Calculated properties

DFT (r2SCAN) gives Gd2CCl (#166) a magnetic moment per atom of 3.66 μB per atom.
r2SCAN+rVV10 gives Mg2PCl (#122) a magnetic moment per atom of 0.00 μB per atom.
r2SCAN+rVV10 predicts that AgCuF6 (#148) has a magnetic moment per atom of 0.50 μB per atom.
r2SCAN+U gives RhBO3 (#167) a magnetic moment per atom of 0.00 μB per atom.
r2SCAN+rVV10 gives Ag3CuF6 (#148) a magnetic moment per atom of 0.00 μB per atom.
DFT (r2SCAN) predicts that LaPt2Al3 (Cmcm) has a magnetic moment per atom of 0.00 μB per atom.
DFT (r2SCAN) predicts that K3PdH5 (#127) has a magnetic moment per atom of 0.00 μB per atom.
DFT (r2SCAN) gives NaScSnF6 (#15) a magnetic moment per atom of 0.00 μB per atom.
DFT (PBE) predicts that KSnF5 (C2221) has a magnetic moment per atom of 0.00 μB per atom.
r2SCAN+D4 predicts that AlAsO3 (aluminium arsenite) (#163) has a magnetic moment per atom of 0.00 μB per atom.
r2SCAN+rVV10 predicts that CuAlSiTe4 (#82) has a magnetic moment per atom of 0.00 μB per atom.
DFT (PBE) gives Cd2HfTiO6 (#146) a magnetic moment per atom of 0.00 μB per atom.